| compound | symmetry | system | functional | remark | formation energy [eV per atom] |
|---|---|---|---|---|---|
| Sc4AuCuAgCd | R3m | 1 + 1 superlattice | r2SCAN+D3(BJ) | - | -0.45 |
| Hf2TaNbSi2 | Pma2 | 1 + 1 superlattice | TM | doubtful: it includes the strain energy of another functional's geometry | -0.78 |
| Cu2C2N2SeS | Pm | superlattice period 1 + 1 | PBEsol+D3(BJ) | doubtful: it includes the strain energy of another functional's geometry | 0.39 |
| In4TeS | Cm | superlattice period 1 + 1 | PET-MAD-S 1.6 (machine-learned potential) | - | -0.32 |